{"compound": "freestanding (111)-oriented HfO₂ thin film 5 cation layers thick, cut from the ferroelectric orthorhombic Pca2_1 phase", "system": "polar axis c, with 2 H2O taken up on each face per 45 Å² cell", "method": "r2SCAN on r2SCAN+rVV10 geometries", "remark": "not checked against measurements; includes the effect of the field from its faces' net charge", "surface excess energy per unit area relative to the parent crystal and gaseous H₂O at 0 K, averaged over both sides [J m⁻²]": 0.474, "excess energy over the bulk monoclinic (P21/c) polymorph and free H₂O molecules at 0 K [meV per cation]": 194.7}
{"compound": "a free-standing (110) film of 2 cation layers cut from tetragonal (P42/nmc) ZrO2", "system": "indexed on a 3.6 × 3.6 × 5.2 Å cell, in-plane lattice relaxed, with areas as cut, bare, held to its symmetry", "method": "r2SCAN+rVV10", "remark": "not checked against measurements; the film left that phase as it relaxed, and what it became depends on the search", "slab energy in excess of the bulk crystal divided by the total area of both surfaces [J m⁻²]": 2.383, "ΔE vs. bulk monoclinic (P21/c) [meV per cation]": 2028.4, "magnitude of the vacuum-level step across the film [eV]": 0.00}
{"compound": "a free-standing (001) film of 6 cation layers cut from polar orthorhombic (Pca21) Hf0.5Zr0.5O2", "system": "polar axis c, Hf and Zr in alternate planes, with 1 × (3 O replaced by 2 N) on each face per 26 Å² cell, faces named by its polarization as cut", "method": "PBEsol on r2SCAN+rVV10 geometries", "remark": "not checked against measurements; the film left that phase as it relaxed, and what it became depends on the search", "slab excess energy over the bulk crystal and isolated NH₃ and H₂O at 0 K, divided by the combined area of both faces [J m⁻²]": 4.579, "excess energy over the bulk monoclinic (P21/c) polymorph and free NH₃ and H₂O molecules at 0 K [meV per cation]": 1315.5, "ΔE_vac (P+ surface minus P− surface) [eV]": 0.21}